Simulation summary

At the HISS level, an O vacancy with added 2 F near the interface of amorphous SiO2 on amorphous InGaZnO4 (model 2) (2.3 Å into the amorphous InGaZnO4 from interface 1) (remark: one site in one model; includes a wider rearrangement of the stack; not checked against measurements) shows an EB (positive = exothermic binding) from 2 atomic F, same charge 0 on both sides of the reaction of 10.13 eV.
At the r²SCAN level, O-deficient site (V_O) with 2 F added, close to the a-Al₂O₃/a-InGaZnO₄ interface (d_int = 1.6 Å (in a-InGaZnO₄, from interface #2)) (remark: one site in one model; includes a wider rearrangement of the stack; a lower structure may be missing; not checked against measurements) shows a passivation energy gain relative to 2 free F atoms (positive = bound), for the Fermi level at EV in a-InGaZnO₄ of 5.61 eV, a total binding energy with respect to 2 isolated F atoms (positive = stable), Fermi level at the middle of the a-InGaZnO₄ band gap of 7.12 eV and a binding energy of 2 F relative to free atoms (positive = bound), with the Fermi level at the conduction band minimum of amorphous InGaZnO₄ of 8.63 eV.
At the r²SCAN level, O-deficient site (V_O) with 2 F added, close to the a-HfO₂/a-InGaZn₄O₇ interface (d_int = 0.9 Å (in a-InGaZn₄O₇, from interface #2)) (remark: one site in one model; not checked against measurements) shows an EB (positive = exothermic binding) from 2 atomic F, same charge 0 on both sides of the reaction of 9.81 eV, a total binding energy with respect to 2 isolated F atoms (positive = stable), Fermi level at the middle of the a-InGaZn₄O₇ band gap of 9.59 eV and a binding energy of 2 F relative to free atoms (positive = bound), with the Fermi level at the conduction band minimum of amorphous InGaZn₄O₇ of 9.81 eV.
At the r²SCAN level, an O vacancy with added 2 F near the interface of amorphous Al2O3 on amorphous InGaZn4O7 (0.7 Å into the amorphous Al2O3 from interface 1) (remark: one site in one model; includes a wider rearrangement of the stack; not checked against measurements) shows an EB (positive = exothermic binding) from 2 atomic F, same charge 0 on both sides of the reaction of 10.97 eV.